{"formula": "K3AlP2", "sg": "P-1", "xc": "r2SCAN+rVV10", "me* [m₀]": 0.37}
{"formula": "Tl2Ag2ZrS4", "sg": "C2/m", "xc": "r2SCAN shifted to the HSE06 gap", "theoretical offset of the absorption onset above the band gap [eV]": 0.16, "direct absorption onset at α = 10 μm⁻¹ [eV]": 2.53, "direct absorption coefficient at 589 nm [per μm]": 2.1, "limiting efficiency of a 0.5-micrometre-thick solar cell based on the direct absorption spectrum [%]": 25.3}
{"formula": "C12H16AgBF4N4O2", "sg": "P-4", "xc": "r2SCAN+rVV10", "elastic stiffness constant C16 [GPa]": 1.1}
{"formula": "Rb2OsF8", "sg": "Imm2", "xc": "r2SCAN shifted to the HSE06 gap", "static index of refraction (electronic only)": 1.56, "ε∞": 2.44, "optical constant n at 589 nm": 1.58, "long-wavelength birefringence": 0.041, "refractive-index anisotropy at 589 nm": 0.043, "Abbe number": 48}
{"formula": "La4AgN2", "sg": "Cmcm", "xc": "r2SCAN", "net spin moment [μB/atom]": 0.13}
{"formula": "Zr4TiNi", "sg": "P4/mcc", "xc": "r2SCAN", "average Zr Bader charge [e]": 0.61, "average Ti Bader charge [e]": -0.66, "average Ni Bader charge [e]": -1.78}
{"formula": "Ca2Pt3Ga4Sn", "sg": "P-4m2", "xc": "r2SCAN", "Ca 3d contribution to N(EF) in states per eV per Ca atom": 0.35, "Pt 5d contribution to N(EF) in states per eV per Pt atom": 0.28, "Ga 4s contribution to N(EF) in states per eV per Ga atom": 0.060, "Ga 4p contribution to N(EF) in states per eV per Ga atom": 0.44, "Sn 5s contribution to N(EF) in states per eV per Sn atom": 0.051, "Sn 5p contribution to N(EF) in states per eV per Sn atom": 0.24}
{"formula": "CoAuSb2", "sg": "P-3m1", "xc": "r2SCAN", "wavelength at the reflectance minimum [nm]": 480, "R_min at the reflectivity dip [%]": 49}